{"formula": "RuO2 adsorbed on the (100) facet of RuAl with Al as the terminating layer", "xc": "RPBE//rev-vdW-DF2", "remark": "the same calculation in rev-vdW-DF2 missed its lab check on binding energies", "harmonic free energy of adsorption at 10 Pa (200 °C) [eV]": -4.04, "harmonic free energy of adsorption at 10 Pa (300 °C) [eV]": -3.76, "harmonic free energy of adsorption at 10 Pa (400 °C) [eV]": -3.50}